Simulation summary

[optB88-vdW//rev-vdW-DF2] the reaction HCOO* → CO2* + H* on Ir(100) (remark: the same calculation in rev-vdW-DF2 missed its lab check): forward activation barrier from the adsorbed reactant = 0.94 eV
[rev-vdW-DF2] COH(ads) → CO(ads) + H(ads) on the Pt(111) surface (remark: this method missed its lab check): forward activation barrier from the adsorbed reactant = 0.95 eV
[RPBE//rev-vdW-DF2] reaction N2H4* → 2 NH2* on Ru(0001) precovered with 1.3 dmbd per nm², 1.59 nm² cell, dmbd: 2,3-dimethylbutadiene: forward activation barrier from the adsorbed reactant = 0.41 eV, E_a,rev (from separately adsorbed products) = 2.01 eV
[r2SCAN+rVV10//rev-vdW-DF2] the reaction MoOF4* → MoOF3* + F* on Mo(110) precovered with 7.1 CH3 per nm², 1.12 nm² cell (remark: the same calculation in rev-vdW-DF2 missed its lab check on clean surfaces' barriers; the layer rearranges into a higher form than its reference, and a lower one may exist; the barrier may be too high, as the path starts above the reactants' lowest state): forward activation barrier from the adsorbed reactant = 0.41 eV
[RPBE//rev-vdW-DF2] reaction Al(Me-amd)I* → AlI* + Me-amd* on Al-terminated Ni2Al3(10-11), Me-amd: N,N'-dimethylacetamidinate: forward activation barrier from the adsorbed reactant = 0.50 eV
[RPBE//rev-vdW-DF2] reaction Rh(CH2CHCHCH2)(Cp)* → Rh(CH2CHCCH2)(Cp)* + H* on Rh(111) (remark: an adsorbate's ring lies on the surface, and has nearly left its metal): forward activation barrier from the adsorbed reactant = 0.89 eV
[RPBE//rev-vdW-DF2] reaction NiCp(NO)* → Ni(NO)* + (Cp)* on Al/Ni-terminated NiAl(110) precovered with 6.4 CH3 per nm², 0.94 nm² cell (remark: a lower path may have been missed; only an estimate, as no saddle converged; the reactant is unbound in this method, so this means little): forward activation barrier from the adsorbed reactant = 1.84 eV
[optB88-vdW//rev-vdW-DF2] reaction Ru(tmm)(CO)3* → Ru(CO)3* + tmm* on Al-terminated RuAl(100) precovered with 6.2 CH3 per nm², 1.61 nm² cell, tmm: trimethylenemethane (remark: the same calculation in rev-vdW-DF2 missed its lab check on clean surfaces' barriers; a lower path may have been missed; DFT didn't follow the whole path; the saddle is mainly another motion than the bond's breaking): forward activation barrier from the adsorbed reactant = 1.52 eV, transition-state energy referenced to the vapour-phase reactant = 0.69 eV
[rev-vdW-DF2] reaction Ti(CH3CH(CH3)O)4* → Ti(CH3CH(CH3)O)3(CH3C(CH3)O)* + H* on Si-terminated C54-TiSi2(111) precovered with 17.6 Ti per nm², 1.82 nm² cell (remark: this method missed its lab check on clean surfaces' barriers; an adsorbed state may be short-lived; the surface itself rearranges; only an estimate, as no saddle converged): forward activation barrier from the adsorbed reactant = 0.41 eV
[r2SCAN+rVV10//rev-vdW-DF2] surface step Mo(CH3NCH2)(ads) → Mo(ads) + CH3NCH2(ads) on Mo5Si3(110) with Si termination (remark: the same calculation in rev-vdW-DF2 missed its lab check): forward activation barrier from the adsorbed reactant = 1.60 eV
[r2SCAN+rVV10//rev-vdW-DF2] cleavage of MoO2Cl2* into MoO2Cl* + Cl* on a tetragonal MoSi2(112) slab terminated by Si and pre-covered by 6.5 CH3 per nm², 1.24 nm² cell (remark: the same calculation in rev-vdW-DF2 missed its lab check on clean surfaces' barriers; the surface itself rearranges; the layer rearranges into a higher form than its reference, and a lower one may exist; it may split as it lands; the layer has a lower arrangement that the search missed; may include a further rebuilding of the surface): forward activation barrier from the adsorbed reactant = 0.20 eV
[optB88-vdW//rev-vdW-DF2] reaction AlH(N(CH3)3)* → Al(N(CH3)3)* + H* on Al/Cu-terminated θ-CuAl2(101) (remark: the same calculation in rev-vdW-DF2 missed its lab check): forward activation barrier from the adsorbed reactant = 0.31 eV
[r2SCAN+rVV10//rev-vdW-DF2] elementary step SiHCl3(ads) → SiCl3(ads) + H(ads) on CO-precovered (5.7 nm⁻²) δ-Ni2Si(100) with Ni termination, indexed in the b < a < c setting, 1.05 nm² cell (remark: the same calculation in rev-vdW-DF2 missed its lab check on clean surfaces' barriers; the layer rearranges into a higher form than its reference, and a lower one may exist; it may split as it lands): forward activation barrier from the adsorbed reactant = 0.20 eV
[optB88-vdW//rev-vdW-DF2] CH3CH2C* → CH3CHC* + H* step on Al-terminated D0₂₃-ZrAl3(110) (remark: the same calculation in rev-vdW-DF2 missed its lab check): forward activation barrier from the adsorbed reactant = 0.55 eV
[rev-vdW-DF2] the reaction RuCl2(CO)3* → RuCl2(CO)2* + CO* on Ru/Si-terminated CsCl-type RuSi(110) precovered with 14.4 Si per nm², 0.97 nm² cell (remark: this method missed its lab check on clean surfaces' barriers; the surface itself rearranges; the barrier may be too high, as the path starts above the reactants' lowest state; only an estimate, as no saddle converged): forward activation barrier from the adsorbed reactant = 0.88 eV
[optB88-vdW//rev-vdW-DF2] reaction Hf(cyclo[CCHCHCHCH])Cp(NH)* → Hf(cyclo[CCHCHCHCH])(NH)* + (Cp)* on Hf/N-terminated HfN(100) (remark: the same calculation in rev-vdW-DF2 missed its lab check): forward activation barrier from the adsorbed reactant = 0.87 eV